First-principles data

PET-MAD-S 1.6 (machine-learned potential) run on rock-salt HfC (space group Fm-3m, #225), +1.5% shear deformation between [001] and [110] finished: energy relative to the unstrained cell = 1.346 meV/atom, shear stress = 2.337 GPa